| compound | system | functional | m$_{h}$* (harmonic average over directions) [m_e] |
|---|---|---|---|
| CsCl-type RbI | - | GLLB-SC | 1.018 |
| InAl2GaSe6 | sheet | optB88-vdW | 0.510 |